When LaCe3Pt16In4 (P-43m, cubic) is calculated with HSE06 (remark: doubtful: it includes the strain energy of another functional's geometry), the ΔE_f is -1.0 eV per atom. We ran HSE06 on Pd2NiAu (10-10) (R-3m, rhombohedral) (film thickness 6.4 Å) and found that its total magnetic moment per atom is 0.4 μ_B/atom. When a neutral C vacancy (site 1 of 2) in Lu4B3C4 (P2/m) (44-atom cell) is calculated with PBEsol, the average outward displacement of the defect's nearest neighbors is 0.063 angstrom and the maximum atomic displacement in the host lattice is 0.240 angstrom. We ran r2SCAN on Hg_In (11-fold site) in ScAuIn5 (P4/mmm, tetragonal) (site fraction 1/20) (remark: doubtful) and found that its ΔE_sub is -0.1 eV. When Pd4P (I4_1/a, tetragonal) is calculated with PET-OMAD-S (machine-learned potential), the ΔE_f is -0.4 eV per atom. When a sheet of Sb2SSe2 (R3m) (1 layer) is calculated with rVV10 (remark: doubtful), the electron affinity χ is 5.5 eV. We ran r2SCAN+D3(BJ) on a sheet of La2SnI2 (P-3m1) (3 layers) and found that its cleavage energy is 0.2 J m⁻². When Ag_Au in ScAuSnS2Se (Cmcm, orthorhombic) (site fraction 1/6) is calculated with r2SCAN+rVV10, the ΔE_sub is -0.1 eV. We ran PET-MAD-S 1.6 (machine-learned potential) on Y2Pd5PtSi (Cm) and found that its mean atomic volume is 18 Å^3/atom. We ran PBEsol+SOC on Cl_O in UOTe (P4/nmm, tetragonal) (site fraction 1/8) (remark: doubtful) and found that its density of states within about 0.4 eV of the Fermi energy is 1.646 states/eV per atom. When Se_O (next to 2 Si) in Bi2Si3O9 (P6_3/m, hexagonal) (site fraction 1/18) is calculated with r2SCAN, the a is 6.948 angstrom, the length of lattice vector c is 9.765 angstrom, the average of the 2 shortest interatomic distances from the doping site is 2.241 angstrom and the per-atom volume change ΔV/V_0 is 8.715 %. When Au3Zn (R-3m) is calculated with PBEsol, the ΔE_f is -0.1 eV per atom. When Cu3AgN4C4O4 (P-1) is calculated with rev-vdW-DF2, the m_e* is 0.73 m0. We ran LDA on the (110) surface of YMnAu4 (P4/mmm) (10.0 Å film) and found that its density of states within about 0.2 eV of the Fermi energy is 0.528 states/eV per atom, its spin polarisation near the Fermi level is -24.12 % and its highest spin magnetic moment among all atomic sites is 4.116 μ_B. We ran PBEsol on Pb2HfZrO6 (R-3, rhombohedral) and found that its mean atomic volume is 14 Å^3/atom. When Mo5S7SeTe2 (Cm, monoclinic) is calculated with r2SCAN+D3(BJ), the a is 13.12 angstrom, the unit-cell parameter b is 3.255 angstrom, the length of lattice vector c is 14.70 angstrom, the theoretical density is 5.812 g/cm3, the average nearest-neighbor distance ⟨d_NN⟩ is 2.444 angstrom and the β angle of the conventional unit cell is 109.1 degrees.